First-principles data

At the HSE06 level, the (101) surface of MgSc4Ag5 (P4/mmm) (9.8 Å film) (remark: doubtful: it includes the strain energy of another functional's geometry) shows a surface energy of 1.36 J/m².